DFT results

MgTi4O9 (C2/m) was studied in r2SCAN, where its free path beyond which half of the heat is carried at 300 K by the Boltzmann equation in r2SCAN equals 5.8 nm, its mean lattice thermal conductivity with one isotope of each element at 300 K by the Boltzmann equation in r2SCAN equals 3.45 W/(m K) and its share of the heat-carrying phonons' scattering that is by four-phonon collisions at 300 K by the Boltzmann equation in r2SCAN equals 11.1 %.
CuIn₂AsS₂ (I-4m2) was studied in r²SCAN+rVV10, where its free path beyond which half of the heat is carried at 300 K by the Boltzmann equation in r2SCAN equals 106.3 nm, its share of the heat-carrying phonons' scattering that is by four-phonon collisions at 300 K by the Boltzmann equation in r2SCAN equals 20.7 % and its rise in the lattice thermal conductivity in r2SCAN with dispersion forces at 300 K with one isotope of each element equals 0.22 %.
Within r2SCAN, Mn₂ScO₆ (P-31m) is found to have a free path beyond which half of the heat is carried at 300 K by the Boltzmann equation in r2SCAN of 31.0 nm and a share of the heat-carrying phonons' scattering that is by four-phonon collisions at 300 K by the Boltzmann equation in r2SCAN of 3.0 %.
Li₂Mn₃O₇ (P-1) was studied in r2SCAN, where its free path beyond which half of the heat is carried at 300 K by the Boltzmann equation in r2SCAN equals 68.4 nm and its share of the heat-carrying phonons' scattering that is by four-phonon collisions at 300 K by the Boltzmann equation in r2SCAN equals 5.1 %.
Within r²SCAN+rVV10, Ba₃Zn₂P₄ (C2/m) is found to have a free path beyond which half of the heat is carried at 300 K by the Boltzmann equation in r2SCAN of 33.3 nm and a share of the heat-carrying phonons' scattering that is by four-phonon collisions at 300 K by the Boltzmann equation in r2SCAN of 5.9 %.
Within r2SCAN, CaAl₂O₄ (calcium monoaluminate) (P6₃) is found to have a free path beyond which half of the heat is carried at 300 K by the Boltzmann equation in r2SCAN of 17.5 nm, a mean lattice thermal conductivity with one isotope of each element at 300 K by the Boltzmann equation in r2SCAN of 2.51 W/(m K) and a share of the heat-carrying phonons' scattering that is by four-phonon collisions at 300 K by the Boltzmann equation in r2SCAN of 14.9 %.
Within r2SCAN, Mg₃IrO₆ (R-3) is found to have a free path beyond which half of the heat is carried at 300 K by the Boltzmann equation in r2SCAN of 41.8 nm and a share of the heat-carrying phonons' scattering that is by four-phonon collisions at 300 K by the Boltzmann equation in r2SCAN of 5.1 %.
ScCrO3 (Pnma) was studied in r2SCAN, where its free path beyond which half of the heat is carried at 300 K by the Boltzmann equation in r2SCAN equals 23.6 nm and its share of the heat-carrying phonons' scattering that is by four-phonon collisions at 300 K by the Boltzmann equation in r2SCAN equals 13.7 %.
Within r2SCAN, Gd₆WO₁₂ (R-3) is found to have a free path beyond which half of the heat is carried at 300 K by the Boltzmann equation in r2SCAN of 43.3 nm, a share of the heat-carrying phonons' scattering that is by four-phonon collisions at 300 K by the Boltzmann equation in r2SCAN of 8.6 % and a share of the lattice thermal conductivity in r2SCAN at 300 K that is left in grains of 50 nm of 58.3 %.
Within r²SCAN+rVV10, Ag2HgSnTe4 (I-42m) is found to have a free path beyond which half of the heat is carried at 300 K by the Boltzmann equation in r2SCAN of 30.9 nm and a share of the heat-carrying phonons' scattering that is by four-phonon collisions at 300 K by the Boltzmann equation in r2SCAN of 39.6 %.
Within r2SCAN, Mg₂VO₃ (P-3m1) is found to have a free path beyond which half of the heat is carried at 300 K by the Boltzmann equation in r2SCAN of 25.8 nm and a share of the heat-carrying phonons' scattering that is by four-phonon collisions at 300 K by the Boltzmann equation in r2SCAN of 7.4 %.
Mg₂InN (P6₃/mmc) was studied in r2SCAN, where its free path beyond which half of the heat is carried at 300 K by the Boltzmann equation in r2SCAN equals 11.4 nm and its share of the heat-carrying phonons' scattering that is by four-phonon collisions at 300 K by the Boltzmann equation in r2SCAN equals 12.2 %.
Within r2SCAN, Cd₂FeSbO₆ (R3) is found to have a free path beyond which half of the heat is carried at 300 K by the Boltzmann equation in r2SCAN of 63.0 nm and a share of the heat-carrying phonons' scattering that is by four-phonon collisions at 300 K by the Boltzmann equation in r2SCAN of 7.2 %.
Within r2SCAN, GdAlO3 perovskite (Pnma) is found to have a free path beyond which half of the heat is carried at 300 K by the Boltzmann equation in r2SCAN of 82.9 nm and a share of the heat-carrying phonons' scattering that is by four-phonon collisions at 300 K by the Boltzmann equation in r2SCAN of 5.0 %.
Sc₂GeS (R-3m) was studied in r2SCAN, where its free path beyond which half of the heat is carried at 300 K by the Boltzmann equation in r2SCAN equals 25.8 nm and its share of the heat-carrying phonons' scattering that is by four-phonon collisions at 300 K by the Boltzmann equation in r2SCAN equals 10.3 %.
Within r2SCAN, Sc₂MnH₆ (Fm-3m) is found to have a free path beyond which half of the heat is carried at 300 K by the Boltzmann equation in r2SCAN of 43.3 nm and a share of the heat-carrying phonons' scattering that is by four-phonon collisions at 300 K by the Boltzmann equation in r2SCAN of 23.0 %.
Within r2SCAN, Y₅CuTe₄ (I4/m) is found to have a free path beyond which half of the heat is carried at 300 K by the Boltzmann equation in r2SCAN of 24.4 nm and a share of the heat-carrying phonons' scattering that is by four-phonon collisions at 300 K by the Boltzmann equation in r2SCAN of 13.3 %.
Within r2SCAN, RaAl₄O₇ (Pnma) is found to have a free path beyond which half of the heat is carried at 300 K by the Boltzmann equation in r2SCAN of 2.8 nm and a share of the heat-carrying phonons' scattering that is by four-phonon collisions at 300 K by the Boltzmann equation in r2SCAN of 12.0 %.
Within r2SCAN, Cd3MnTe4 (Pmm2) is found to have a free path beyond which half of the heat is carried at 300 K by the Boltzmann equation in r2SCAN of 204.1 nm and a share of the heat-carrying phonons' scattering that is by four-phonon collisions at 300 K by the Boltzmann equation in r2SCAN of 28.2 %.
Within r2SCAN, SrAl₂O₄ (strontium monoaluminate) (P2₁/c) is found to have a free path beyond which half of the heat is carried at 300 K by the Boltzmann equation in r2SCAN of 19.1 nm and a share of the heat-carrying phonons' scattering that is by four-phonon collisions at 300 K by the Boltzmann equation in r2SCAN of 11.9 %.
Bi₁₀Te₃ (R-3m) was studied in r²SCAN+rVV10, where its free path beyond which half of the heat is carried at 300 K by the Boltzmann equation in r2SCAN equals 17.5 nm, its share of the heat-carrying phonons' scattering that is by four-phonon collisions at 300 K by the Boltzmann equation in r2SCAN equals 26.0 % and its rise in the lattice thermal conductivity in r2SCAN with dispersion forces at 300 K with one isotope of each element equals 0.2 %.
Within r²SCAN+rVV10, Ca₂MnAs₂ (Ibam) is found to have a free path beyond which half of the heat is carried at 300 K by the Boltzmann equation in r2SCAN of 35.8 nm and a share of the heat-carrying phonons' scattering that is by four-phonon collisions at 300 K by the Boltzmann equation in r2SCAN of 6.9 %.
Within r2SCAN, CrNbO₄ (chromium orthoniobate) (C2/m) is found to have a free path beyond which half of the heat is carried at 300 K by the Boltzmann equation in r2SCAN of 87.6 nm and a share of the heat-carrying phonons' scattering that is by four-phonon collisions at 300 K by the Boltzmann equation in r2SCAN of 3.5 %.
Ho2C2Te (C2/c) was studied in r2SCAN, where its free path beyond which half of the heat is carried at 300 K by the Boltzmann equation in r2SCAN equals 10.8 nm and its share of the heat-carrying phonons' scattering that is by four-phonon collisions at 300 K by the Boltzmann equation in r2SCAN equals 11.1 %.
Gd₇Ni₂Te₂ (Imm2) was studied in r2SCAN, where its free path beyond which half of the heat is carried at 300 K by the Boltzmann equation in r2SCAN equals 20.9 nm and its share of the heat-carrying phonons' scattering that is by four-phonon collisions at 300 K by the Boltzmann equation in r2SCAN equals 4.7 %.
MnVO₄ (Imma) was studied in r2SCAN, where its free path beyond which half of the heat is carried at 300 K by the Boltzmann equation in r2SCAN equals 31.0 nm and its share of the heat-carrying phonons' scattering that is by four-phonon collisions at 300 K by the Boltzmann equation in r2SCAN equals 7.4 %.
Within r²SCAN+rVV10, Y5AuTe4 (I4/m) is found to have a free path beyond which half of the heat is carried at 300 K by the Boltzmann equation in r2SCAN of 27.7 nm and a share of the heat-carrying phonons' scattering that is by four-phonon collisions at 300 K by the Boltzmann equation in r2SCAN of 10.8 %.
BaGe₄O₉ (barium tetragermanate) (P321) was studied in r2SCAN, where its free path beyond which half of the heat is carried at 300 K by the Boltzmann equation in r2SCAN equals 27.2 nm and its share of the heat-carrying phonons' scattering that is by four-phonon collisions at 300 K by the Boltzmann equation in r2SCAN equals 7.5 %.
Within r2SCAN, GeSi₇O₁₆ (P3₁21) is found to have a free path beyond which half of the heat is carried at 300 K by the Boltzmann equation in r2SCAN of 27.5 nm and a share of the heat-carrying phonons' scattering that is by four-phonon collisions at 300 K by the Boltzmann equation in r2SCAN of 32.0 %.
Pd₂InO₄ (I4₁/a) was studied in r2SCAN, where its free path beyond which half of the heat is carried at 300 K by the Boltzmann equation in r2SCAN equals 17.9 nm and its share of the heat-carrying phonons' scattering that is by four-phonon collisions at 300 K by the Boltzmann equation in r2SCAN equals 12.6 %.
Within r2SCAN, HgInAsSe (R3m) is found to have a free path beyond which half of the heat is carried at 300 K by the Boltzmann equation in r2SCAN of 13.0 nm and a share of the heat-carrying phonons' scattering that is by four-phonon collisions at 300 K by the Boltzmann equation in r2SCAN of 34.1 %.
Ge₃Te₄ (R-3m) was studied in r²SCAN+rVV10, where its free path beyond which half of the heat is carried at 300 K by the Boltzmann equation in r2SCAN equals 10.7 nm and its share of the heat-carrying phonons' scattering that is by four-phonon collisions at 300 K by the Boltzmann equation in r2SCAN equals 9.5 %.